First-principles data

| formula | symmetry | case | theory | calculated electronic band gap [eV] |
|---|---|---|---|---|
| NbW2 | Fmmm | (100) slab, 4.8-Å-thick slab | vdW-DF-cx | 0.00 |
| TiN | - | (11-20)-oriented film, with a thickness of about 7 Å | DFT-PBE | 0.00 |
| Sb2AsS2 | C2/m | (110) slab, 14.7-Å-thick slab | revPBE+D3(BJ) | 0.26 |
| BaSeS | Cc | (010) slab, 7.4-Å-thick slab | DFT-PBE | 1.07 |